DFT results

gas-phase dissociative ionization e⁻ + Mo(NtBu)H → Mo(NtBu)⁺ + H + 2 e⁻ by CCSD(T)//ωB97X-D3(BJ) (remark: not checked against measurements; some of this molecule's thresholds have a large triples correction) -> reaction threshold energy from thermochemistry at 0 K 8.94 eV
AsGa [F-43m], manganese replacing gallium at the intrinsic stacking fault on the (111) plane, charge -1 by r2SCAN (VASP) -> m_Mn at the fault-plane nearest site 4.23 Bohr magnetons, local magnetic moment on Mn in the bulk-like region away from the fault 4.22 Bohr magnetons
reaction TiI* → Ti* + I* on Si/Ti-terminated C54-TiSi2(131) (axes a < b < c) by rev-vdW-DF2 (remark: this method missed its lab check) -> activation energy (Ea) relative to the adsorbed reactant state 0.69 eV
chlorinated m-HfO2(-111) with 9.2 Cl/nm², reaction Hf* + 4 Cl* + 3 Hhfac(g) → Hf vacancy + HfCl(hfac)3(g) + 3 HCl(g) at a top Hf atom (originally bonded to 4 O and 3 Cl), 1.31 nm² cell by HSE06-D3(BJ)//r2SCAN+rVV10 (remark: r2SCAN+rVV10 missed its lab check on which materials etch; includes the strain of a crowded layer; may include a rearrangement of the surface) -> overall reaction energy, normalised to the number of atoms removed 1.11 eV